DFT results

Ga$_2$O$_3$ in the amorphous phase, O atom (neighbours Ga at 1.91 Å (which has 5 O), Ga at 1.96 Å (5 O), Ga at 1.99 Å (5 O); 2.78 Å from the defect) at interstitial H (charge -1; as H on metal; nearest metals Ga at 1.5 Å, Ga at 2.5 Å, Ga at 2.8 Å, Ga at 3.0 Å and Ga at 3.2 Å) / HSE06 ΔSCF on r²SCAN geometries (remark: not checked against measurements; a learned potential made the glass; usually not the lowest form at this charge; includes a lasting rearrangement of the glass; without the cell's charged background, about 0.2 eV higher per unit of positive charge) / O 1s BE shift vs. mean O BE of the defect-free film -0.95 eV
N diffusion along the coincidence interface of Ru(0001) with Ta-terminated WC-type TaN(0001), matched at 16:13 surface cells, rotated by 13.9°, TaN strained by 2.2% and 2.2% / r2SCAN (remark: this method missed its lab check; an idealized interface) / barrier to interstitial diffusion of N along [2$\bar{1}$$\bar{1}$0] 2.47 eV / barrier to interstitial diffusion of N along [01$\bar{1}$0] 2.47 eV
Si$_2$H$_6$* + Br* → SiH$_3$SiH$_2$* + HBr* step on Si-terminated TaSi$_2$(10$\bar{1}$2) bearing a Br precoverage of 7.9 atoms per nm², surface cell area 1.53 nm² / rev-vdW-DF2 (remark: this method missed its lab check on clean surfaces' barriers; the layer has a lower arrangement that the search missed; the barrier may be too high, as the path starts above the reactants' lowest state; the surface itself rearranges; the layer rearranges into a higher form than its reference, and a lower one may exist; may include a further rebuilding of the surface; the clean surface was searched harder than the layer; it binds differently on the clean surface) / change in apparent activation energy relative to the clean surface, both measured from the gas phase 2.85 eV
amorphous In-Ga-Zn oxide (In:Ga:Zn = 2:3:1), O atom (bonded to 1 In, 1 Ga and 2 Zn at 1.87 to 2.38 Å), defect-free, quenched sample 4 / LAK on r²SCAN geometries (remark: such values missed their lab check; a learned potential made the glass) / ¹⁷O quadrupole coupling C_Q (eQV_zz/h) -2.50 MHz
reaction Ru(cymene)(tmm)* → Ru(cyclo[C(CH(CH3)2)CHCHC(CH2)CHCH])(tmm)* + H* on Ru(0001) precovered with 1.9 tmm per nm², 1.59 nm² cell, cymene: p-cymene, tmm: trimethylenemethane / harmonic transition-state theory on RPBE//rev-vdW-DF2 (remark: the barrier may be too high, as the path starts above the reactants' lowest state; may be too fast, as any rise to the separated fragments isn't counted; the reactant is unbound in this method, so this means little) / log10(k$_1$/s⁻¹), forward step, T = 200 °C -16.1 / log10(k$_1$/s⁻¹), forward step, T = 300 °C -11.2 / log10(k$_1$/s⁻¹), forward step, T = 400 °C -7.8
isolated slab with 6 metal-atom layers built from bulk P42/nmc Hf$_{0.5}$Zr$_{0.5}$O$_2$ in the (001) orientation, Miller indices referred to a 3.6 × 3.6 × 5.2 Å cell, alternating Hf and Zr planes, under +1.5% biaxial strain, clean surfaces / LDA on r²SCAN+rVV10 geometries (remark: not checked against measurements) / bulk energy difference ΔE (equally strained parent crystal minus unstrained monoclinic P21/c) 142.4 meV per cation
tetragonal polymorph of HfO$_2$ (P42/nmc) with 12.5% of its cation sites taken by Y and 6.25% by W, σ = 0, single SQS configuration, Hf$_{26}$Y$_4$W$_2$O$_{64}$ / r2SCAN (remark: not checked against measurements; the tetragonal cell is distorted, and is tetragonal only on average) / mean optical dielectric constant 4.74
one Mn atom on free-standing pristine monolayer WSe$_2$ in the 1H phase, under 6% biaxial tension, TS for passing through the sheet / r²SCAN+rVV10 / distance from the sheet's mid-plane 1.95 angstrom / Bader charge on the Mn atom 0.83 e / Hirshfeld spin moment of Mn 3.93 μ_B / N↑ − N↓ 3 μ_B / nearest-neighbour Mn–Se distance 2.28 angstrom / nearest-neighbour Mn–W distance 2.48 angstrom
solid Cr(tmeda)(BH4)2, molecular crystal, space group C2/c, 2 formula units per primitive cell / rev-vdW-DF2 (remark: this method missed its lab check on differences between like compounds) / zero-point energy difference (gas − solid) -5.4 kJ/mol
rhombohedral LaAlO$_3$, substitutional Er impurity at the La site (Er$_{La}$), each chemical potential set to the energy per atom of the pure element / r²SCAN with HSE06 band edges (remark: the guest's 4f shell is frozen; not checked against measurements) / formation energy with the Fermi level at midgap 0.50 eV / thermodynamically stable charge state at E$_F$ = E$_{VBM}$ + E$_g$/2 0.00 e
cubic Y$_2$O$_3$ in Ia$\bar{3}$, no. 206, substitutional Ni impurity at the Y site (Ni$_{Y}$), Y sublattice position coordinated by 6 O atoms, mean separation 2.28 Å, total spin magnetization 2 μB (charge state -1), 1 μB (charge state -2), metastable state of the -2 defect / r2SCAN (remark: one vibration describes it poorly; such values missed their lab check) / Huang–Rhys factor for lattice relaxation after the charge-state change -2 → -1, evaluated in charge state -1 83 / ħΩ (charge -1, -1/-2 configuration coordinate) 21 meV / ħΩ (charge -2, -1/-2 configuration coordinate) 19 meV
cubic TaC, W–vacancy complex (W$_{Ta}$–Vac$_{Ta}$), at the lowest point of the migration energy curve / r2SCAN (remark: a rival form or path lies close; not checked against measurements) / lowest eigenvalue of the elastic dipole tensor (positive for lattice expansion) -8.3 eV / median of the three elastic dipole tensor eigenvalues (positive when the crystal tends to expand) -8.3 eV / P$_1$ (elastic dipole principal values ordered P$_1$ ≥ P$_2$ ≥ P$_3$, positive for dilatation of the crystal) -7.2 eV
hydroxylated hexagonal La2O3(0001), with 10.0 OH per nm², etch step HBr(g) → Br (on 2 La) + H (on 1 OH) (HBr splitting its H-Br bond, starting over La and O), 1.20 nm² surface cell / rev-vdW-DF2//r²SCAN+rVV10 (remark: not checked against measurements; the surface has many forms, and lower ones may exist; the surface is metastable, as it has a lower form) / product energy relative to the separated reactants -1.61 eV
amorphous 4:2:3 indium-gallium-zinc oxide, In atom (neighbours O at 2.08, 2.08, 2.10, 2.18 and 2.26 Å; nearest metal Ga at 3.13 Å; 5.1 Å from the defect) at an O vacancy holding one H (charge 0; as H on metal; the missing O was bonded to 3 In and 1 Zn; nearest metals In at 1.9 Å, In at 2.4 Å, Zn at 2.5 Å, In at 2.6 Å and Zn at 3.6 Å) / r2SCAN (remark: a learned potential made the glass; it may ionize in a larger cell; this form is never the stable one in HSE06) / local s spin magnetization inside the PAW sphere 0.005 electrons / p component of the local spin magnetization in the PAW sphere 0.002 electrons / d-orbital spin population in the atom's PAW sphere 0.000 electrons
substitutional Br at a lattice site 3.4 Å below the ferromagnetic Ni(100) surface / BEEF-vdW on rescaled rev-vdW-DF2 geometries (remark: the same calculation in rev-vdW-DF2 missed its lab check on pure metals) / substitution energy with Br referenced to HBr(g) − ½ H$_2$(g) and Ni to ferromagnetic bulk Ni 2.81 eV / segregation energy E$_{seg}$ with respect to the same type of site at a depth of 5.2 Å (negative if this site is favoured) 0.01 eV
third transition state in the aqueous cleavage of the Si-As bond of SiH2(OH)-AsH2 (a cluster model of arsenic-doped silicon) by water (helped by NH3), 3 further explicit waters, etchant at 1 mol/L, associative path; at this point: H transfer / ωB97M-V/SMD//B3LYP-D4 / IAO charge on the central Si atom 1.34 e / net atomic charge of the leaving As from IAO population analysis -0.39 e
ZrO$_2$:Sr (Pca2₁, 6.25% cation-site substitution, 3.12% of O sites vacant for charge balance), coherent with the (111) plane of the polar phase at 0% biaxial strain, in its own most stable orientation, one SQS supercell (Zr$_{30}$Sr$_2$O$_{62}$) / r²SCAN+rVV10 / unit-cell volume per cation site 34.42 Å³ / mean biaxial stress (tension positive) 0.0 GPa
Ni$_2$Al$_3$ in P$\bar{3}$m1, no. 164, bound He–vacancy pair, with the vacancy on the Al site,, energetically preferred site on the aluminum sublattice, helium adjacent to 5 Ni and 3 Al / r2SCAN (remark: not checked against measurements; a lower form may have been missed; includes the vacancy's move to another kind of site) / binding energy of interstitial helium to the vacancy excluding ZPE (positive for attraction) 0.13 eV / E$_b$ of interstitial He to the vacancy (with ZPE, E$_b$ > 0 for attraction) 0.16 eV
N vacancy plus O close to the interface between Al$_2$SiO$_5$ and the (0001) face of GaN, at a depth of 1.5 Å in GaN, measured from interface 1 between its Ga face (0001) and Al$_2$SiO$_5$ / HSE06 (remark: one site in one model) / net spin magnetic moment in charge state +1 0.00 μ_B / O–Ga bond length, the shortest bond of the O atom, in charge state +1 1.986 angstrom / q$_{IAO}$(O), charge state +1 -0.71 e
reaction Ni(acac)2* → Ni(CH3C(O)CC(CH3)O)(acac)* + H* on Al/Ni-terminated NiAl(110) precovered with 4.9 C2H5 per nm², 1.64 nm² cell, acac: acetylacetonate / optB88-vdW//rev-vdW-DF2 (remark: the same calculation in rev-vdW-DF2 missed its lab check on clean surfaces' barriers; it binds differently on the clean surface) / change in apparent activation energy relative to the clean surface, both measured from the gas phase 1.28 eV
oxygen vacancy (V_O) in the vicinity of the β-Ga$_2$O$_3$($\bar{2}$01)/amorphous SiO$_2$ interface, 0.4 Å into the amorphous SiO2 from interface 2, at a site bonded to 2 Ga + 1 Si, Fermi level at the VBM of β-Ga2O3, against O2 molecules / HSE06 (remark: one site in one model; not checked against measurements) / ΔH$_f$ (q = +2) -2.67 eV / ΔH$_f$ (q = +1) 0.80 eV / ΔH$_f$ (q = 0) 4.44 eV
the aqueous conversion of [Sn(NH2OH)(H2O)4]²⁺ (roughly square pyramidal, singlet, ligand bound by 1 O on N, protonated at amine N) to [Sn(NH2OH)(H2O)3]²⁺ (seesaw, singlet, ligand bound by 1 O on N, protonated at amine N), balanced by liquid water; ligand, in any protonation state: hydroxylamine / PBE0-D3(BJ)/SMD//B3LYP-D4 with no outer waters (remark: not checked against measurements) / standard-state Gibbs free energy change (25 °C) -0.9 kJ/mol
La/Sb co-substituted rutile TiO$_2$ (1 La and 1 Sb per 16 f.u., each replacing one Ti), lowest-energy arrangement identified, zero stress, space group P1, ideal rutile cell setting with a ≤ b / LDA (remark: not checked against measurements; the rutile cell is partly reconstructed; the rutile cell can't hold a distortion that may lower it) / lattice constant a 4.588 angstrom / b 4.594 angstrom / unit cell parameter c 2.997 angstrom / V$_{cell}$/Z 31.58 Å³ / maximum deviation of the cell angles from 90° 0.3 °
Zn substituting for Rh at the Σ3 (112)[1$\bar{1}$0] symmetric tilt grain boundary in RhAl with the CsCl structure, 1 solute atom per 0.87 nm² / RPBE (remark: not checked against measurements) / Rice-Wang embrittlement energy per solute atom, signed negative for embrittlers and positive for cohesion enhancers, solute at its lowest-energy site on either fracture surface -1.13 eV